DFT results

Formula	Space group	Case	Theory	Result
GaAlAsP	Pmm2	biaxial ε_∥ = -2.4%, (010) plane	GFN1-xTB (tight binding)	energy relative to the unstrained cell 10.49 meV/atom; mean in-plane stress, positive in tension -3.200 GPa
face-centered cubic gold	-	-2.25% (001) biaxial strain, out-of-plane dimension fixed	PET-OMat-S (machine-learned potential)	energy relative to the unstrained cell 16.25 meV/atom; mean in-plane stress, positive in tension -6.891 GPa
Bi3SbSeTe5	Pm	-2.4% uniaxial deformation along [100]	PET-MAD-S 1.6+D3(BJ) (machine-learned potential)	energy relative to the unstrained cell 2.411 meV/atom; uniaxial stress, positive in tension -0.935 GPa
Al3InNAs3	Cm	+3% (001) biaxial strain, out-of-plane dimension fixed	GFN1-xTB (tight binding)	energy relative to the unstrained cell 15.69 meV/atom; mean in-plane stress, positive in tension 4.035 GPa